We ran DD-PBE0 on HSE06 geometries on Fe on Ga's site next to Sc on Ga's site in wurtzite GaN [P63mc] (charge 0, spin 5/2, about C1 symmetry, nucleus: Sc with 4 N at 2.05 to 2.07 Å, part of the defect, 3.21 Å from the atom with the most spin) (remark: transition-metal guests' couplings missed their lab check) and found that its isotropic ⁴⁵Sc hyperfine coupling a is 4.20 MHz and its axial ⁴⁵Sc hyperfine coupling b (A∥ = a + 2b) is -0.56 MHz. When an O atom (bonded to 2 In and 2 Zn; 2.99 Å from the defect) at an O vacancy holding one H (charge -1; as H on metal; the missing O was bonded to 4 In; nearest metals In at 1.8 Å, In at 1.9 Å, In at 2.1 Å, In at 2.8 Å and Ga at 3.7 Å) in amorphous indium gallium zinc oxide with an atomic ratio of In:Ga:Zn = 5:1:3 is calculated with DFT-r2SCAN (remark: such values missed their lab check; a learned potential made the glass; it may ionize in a larger cell; metals trap two of the electrons, and in HSE06 such forms are almost never as stable as charge +1), the quadrupole coupling C_Q of ¹⁷O is 2.37 MHz and the field-gradient asymmetry η is 0.74. When an Al/Cu-terminated θ-CuAl<sub>2</sub>(101) slab with adsorbed N(CH<sub>3</sub>)<sub>2</sub> (A = 1.41 nm²) is calculated with optB88-vdW//rev-vdW-DF2 (remark: not checked against measurements; the surface itself rearranges), the mean formation energy per adsorbate (5.0 per nm², against CH4(g), NH3(g) and H2(g)) is 1.09 eV and the mean formation energy per adsorbate (5.7 per nm², against CH4(g), NH3(g) and H2(g)) is 1.33 eV. When the formation of ring-opened SiN(C(CH<sub>3</sub>)(NCH<sub>3</sub>))(CH<sub>3</sub>)* from cyclo[C(CH<sub>3</sub>)N(CH<sub>3</sub>)SiN(CH<sub>3</sub>)]* on Co(0001) is calculated with harmonic transition-state theory on rev-vdW-DF2 (remark: this method missed its lab check on barriers), the log10 of the forward rate constant in s⁻¹ (200 °C) is 9.5, the log10 of the forward rate constant in s⁻¹ (300 °C) is 10.1, the log10 of the forward rate constant in s⁻¹ (400 °C) is 10.5 and the log10 of the backward rate constant in s⁻¹ (300 °C) is 8.9.